When a Zn atom (bonded to 5 O; 3.36 Å from the defect) at interstitial H (charge -1; as H on metal; nearest metals In at 1.7 Å, Ga at 2.5 Å, Ga at 2.6 Å, Ga at 3.3 Å and Ga at 3.3 Å) in amorphous indium gallium zinc oxide with an atomic ratio of In:Ga:Zn = 2:2:1 is calculated with r²SCAN (remark: such values missed their lab check; a learned potential made the glass; the structure isn't a minimum in HSE06; usually not the lowest form at this charge), the ⁶⁷Zn quadrupolar coupling constant C_Q is 8.9 MHz and the η_Q is 0.88.
We ran optB88-vdW//rev-vdW-DF2 on the surface reaction CH3OH(ads) + F(ads) → CH3O(ads) + HF(ads) on Mo(110) (remark: not checked against measurements) and found that its surface reaction energy ΔE, each adsorbate in its own cell is 0.15 eV.
We ran rev-vdW-DF2//r2SCAN+rVV10 on the reaction ScCl* + F* + HCl(g) → ScCl2* + HF(g) at a top Sc atom (originally bonded to 5 F) on 5-fold site on the ScF3(100) surface (A = 1.62 nm² per surface cell) (remark: not checked against measurements; a state may be metastable) and found that its reaction energy of the ligand uptake step is 0.43 eV.
When the etch step F2(g) → F (near the surface, with no covalent bond to it) + F (on its neighbour Si), with the surface's C-Si parted (the first reaction of F2 near the C-Si back bond of (*Si)3CF) on 4H-SiC(000-1), with one F on each top C atom (A = 0.98 nm² per surface cell) is calculated with HSE06-D3(BJ)//r2SCAN+rVV10 (remark: r2SCAN+rVV10 missed its lab check on barriers; another bond may react more easily; on the hexagonally stacked one of this polytype's two terraces), the energy barrier from the adsorbed state is 1.85 eV, the relative energy of the transition state, with the separated reactants as zero is 1.81 eV and the max_(i<j) (E_j − E_i) along the reaction path is 1.85 eV.
We ran GGA-PBEsol on wurtzite Al0.75Sc0.25N alloyed with Zn and Ti at 8.33% and 8.33% of the cation sites, respectively (fully relaxed, single Al28Sc12Ti4Zn4N48 SQS) and found that its clamped static relative permittivity perpendicular to the c axis is 10.69 and its static relative permittivity ε_r along c at constant strain is 15.24.
When single Ta atom on freestanding monolayer 1H-MoS2 with a top-and-bottom S pair both substituted by O is calculated with RPBE on r2SCAN+rVV10 geometries (remark: not checked against measurements; a lower state that displaces an atom of the sheet isn't counted), the permeation barrier across the sheet, referenced to the lowest-energy site is 2.93 eV.
When an O atom (bonded to 4 In; 2.78 Å from the defect) at interstitial H (charge -1; as H on metal; nearest metals In at 1.8 Å, In at 2.1 Å, In at 2.9 Å, In at 2.9 Å and In at 3.2 Å) in amorphous indium gallium zinc oxide with an atomic ratio of In:Ga:Zn = 10:1:1 is calculated with r²SCAN (remark: not checked against measurements; a learned potential made the glass; usually not the lowest form at this charge; without the cell's charged background, about 0.2 eV higher per unit of positive charge; with the core hole its sign may differ), the initial-state O 1s binding energy relative to the average for oxygen in the defect-free film is 0.07 eV and the change in the atom's initial-state O 1s binding energy on introducing the defect is 0.09 eV.
We ran r2SCAN+rVV10 with PBEsol's Born charges and ε∞ on perovskite SrTiO3 with 1 Hf for Ti in 4 formula units (stress-free, space group P1, pseudocubic axes a ≤ b ≤ c, single domain at 0 K and fixed strain) (remark: this method missed its lab check; seems to include a switch that may be irreversible; the cell is polar, so this may be a frozen ferroelectric's response; its symmetry isn't settled; omits the quantum motion that keeps real SrTiO3 non-polar) and found that its b-axis large-signal dielectric constant κ for a ±1 MV/cm field swing is 152, its field-induced polarization at 1 MV/cm along the b axis, for the stiffer field polarity is 8.79 μC/cm2, its stored energy density at 1 MV/cm along the b axis for the stiffer field polarity is 3.44 J/cm³, its induced polarisation along the b axis at 1 MV/cm (softer polarity) is 17.86 μC/cm2 and its energy storage density at 1 MV/cm along b, in the softer direction is 3.75 J/cm³.
When a peroxide-type STH defect (q = +2) in a-InGaZnO (In/Ga/Zn = 1/4/1) (arithmetic mean over sites at the VB maximum, E_C − E_F = 0, reference: pristine film) is calculated with HISS (remark: a learned potential made the glass; not checked against measurements, and a related check on crystals missed), the energy of formation for charge state +2 is 5.02 eV.
We ran r2SCAN+rVV10 on a P4mm BaTiO3(001) ferroelectric capacitor with LaO-terminated LaNiO3(001) top and bottom electrodes in short circuit (17 cation planes thick, ending in TiO2, cubic perovskite LaNiO3 strained to fit the film, abrupt single-domain model, planes counted from the interface that the polarization points away from) (remark: not checked against measurements) and found that its avg. cation Bader charge, cation plane no. 13 is 2.30 e, its avg. cation Bader charge, cation plane no. 14 is 1.56 e, its avg. cation Bader charge, cation plane no. 15 is 2.30 e, its avg. cation Bader charge, cation plane no. 16 is 1.56 e and its avg. cation Bader charge, cation plane no. 17 is 2.29 e.
We ran TASK on r2SCAN+rVV10 geometries on the short-circuited W(110)/Pca2_1-Hf0.5Zr0.5O2(001)/W(110) heterostructure (8 cation planes thick, ordered alloy, bcc W strained to fit the film, abrupt single-domain model, polarization counted from cubic fluorite, with Nb in place of all the outermost cations and 1/2 O added for each outermost cation at its top interface, polarized toward the top interface) (remark: not checked against measurements) and found that its out-of-plane electric field E_z inside the film (negative if antiparallel to P) is 0.0 MV/cm.
We ran ωB97M-V//ωB97X-D3(BJ) on the gas-phase dissociative electron attachment e⁻ + MoF2(OH) → MoF(OH) + F⁻ (remark: not checked against measurements) and found that its 0 K thermochemical threshold energy is 2.18 eV.
When a C atom (in C6H16MoN3; bonded to 3 H and N; one of 2 alike) of the adsorbed product of the step O-Mo(NtBu)2(NMe2)* → O-Mo(NtBu)(NMe2)(NH)* + Me2C=CH2 (earlier: Mo(NtBu)2(NMe2)2 binds at O-H and loses NMe2 as HNMe2) on hydroxylated α-cristobalite SiO2(101) (single silanols, 4.9 OH/nm²) (θ = 0.61 nm⁻²) is calculated with PBEsol ΔSCF on r2SCAN+rVV10 geometries (remark: not checked against measurements; the product may have lower forms), the core-level C 1s binding-energy shift (relative to C bonded to 3 H and N in gaseous Mo(NtBu)2(NMe2)2) is 0.57 eV.
We ran r2SCAN+rVV10 on Y- and Ta-codoped o-HfO2 (Pca2₁), Y at 6.25% and Ta at 6.25% of the cation sublattice (single-domain (001) epitaxial film at 0% in-plane biaxial strain, single Hf28Y2Ta2O64 SQS, 1 ∥ long axis, 3 ∥ polarization defined relative to the fluorite phase) (remark: not checked against measurements) and found that its C44 is 96 GPa, its C55 is 96 GPa and its C66 is 137 GPa.
When the gas-phase dissociation NbF5(CO)⁺ (rearranged) → NbF4(CO) + F⁺ is calculated with ωB97M-V//ωB97X-D3(BJ) (remark: not checked against measurements), the D(0 K) is 10.77 eV.
We ran r2SCAN on r2SCAN+rVV10 geometries on a surface F atom (bonded to Al; level with the surface's top heavy atom; one of 6 alike) of AlN(10-10), with one F on each top Al and one H on each top N and found that its net Bader charge of the fluorine atom in the ground state is -0.85 e and its Bader atomic charge q(F) in the core-hole final state, hole charge counted is 0.00 e.
We ran r²SCAN on zinc blende AlN with Ca on 16.7% of the cation sites and V on 8.33% of the cation sites (stress-free, one quasi-random Al36Ca8V4N48 cell) (remark: not checked against measurements) and found that its cell parameter a is 4.518 Å.
We ran HSE06 ΔSCF on r2SCAN geometries on a Zn atom (neighbours O at 1.98, 2.05, 2.08 and 2.09 Å; H at 1.75 Å; nearest metal Ga at 3.03 Å; 1.75 Å from the defect) at interstitial H (charge -1; as H on metal; nearest metals Zn at 1.8 Å, In at 1.9 Å, Ga at 2.6 Å, Zn at 2.7 Å and Ga at 3.4 Å) in InGaZnO4 (amorphous, low density, 5.53 g/cm³) (remark: not checked against measurements; a learned potential made the glass; usually not the lowest form at this charge; without the cell's charged background, about 0.2 eV higher per unit of positive charge) and found that its Zn 2p binding energy relative to the average for zinc in the defect-free film is 0.12 eV.
We ran HSE06 on Ce replacing Zr (Ce_Zr) in HfZrO4 (P21) (alloy with ordered site occupancies) (remark: not checked against measurements) and found that its zero-phonon line for hole capture in charge state -1 is 3.47 eV, its relaxation energy E_rel (hole capture, initial charge -1) is 1.00 eV, its average phonon energy for hole capture in charge state -1 is 74 meV, its lower bound to the Huang-Rhys S factor for hole capture at a centre in charge state -1 is 13.5, its classical nonradiative hole-trapping barrier (defect charge -1 before capture) is 1.52 eV and its emission maximum assuming radiative hole capture by a center of charge -1 is 2.47 eV.
We ran r2SCAN + Boltzmann transport with a constant mean free path on 6R-CaGe2 (R-3m) (r2SCAN-relaxed structure) (remark: this method missed its lab check; the mean Hall coefficient's sign depends on the scattering that is assumed) and found that its ordinary Hall coefficient for B ∥ a and ω_cτ ≪ 1 at 295 K (R_H < 0 for electrons) is -57.9 ×10⁻¹⁰ m³/C, its ordinary weak-field Hall coefficient at 295 K with the field along the c axis (negative for electron-like carriers) is -60.7 ×10⁻¹⁰ m³/C and its direction-averaged ordinary low-field Hall coefficient R_H at 295 K (negative for electrons) is -58.8 ×10⁻¹⁰ m³/C.
We ran HSE06 on interstitial Co (Co_i) in monoclinic HfO2 (P21/c) (charge 0, spin 1/2, about C1 symmetry, nucleus: Co with 4 O at 1.92 to 2.16 Å and 5 Hf at 2.60 to 2.75 Å, part of the defect and with the most spin) (remark: not checked against measurements) and found that its C_Q(⁵⁹Co) is 115 MHz and its quadrupolar asymmetry parameter η_Q is 0.69.
We ran r2SCAN+rVV10 on a freestanding ZrO2 membrane with (-101) faces and 8 cation layers, derived from the monoclinic P21/c polymorph (2 O replaced by 2 F apiece on each surface per 35 Å² cell) (remark: not checked against measurements) and found that its cation layer 1–2 spacing change vs. bulk (layer 1 at surface, avg. of both sides) is -5.2 %, its cation layer 2–3 spacing change vs. bulk (layer 1 at surface, avg. of both sides) is 2.4 %, its cation layer 3–4 spacing change vs. bulk (layer 1 at surface, avg. of both sides) is -0.7 % and its cation layer 4–5 spacing change vs. bulk (layer 1 at surface, avg. of both sides) is -1.2 %.
We ran HSE06 on r2SCAN+rVV10 geometries on GaN, layered hexagonal, buckling suppressed by constraint, In dopant on 41.7% of cation sites (fully relaxed, single Ga28In20N48 SQS) (remark: not checked against measurements) and found that its valence band offset relative to the wurtzite phase (anion-aligned) is 0.09 eV and its conduction band minimum relative to that of the wurtzite phase, anion-aligned is 0.00 eV.
We ran ωB97X-D3(BJ) on gaseous In(NMe2)2 (name: bis(dimethylamido)indium) and found that its center–ligand internuclear distance R(In–N) is 2.066 Å and its N–In–N interatomic angle is 109 °.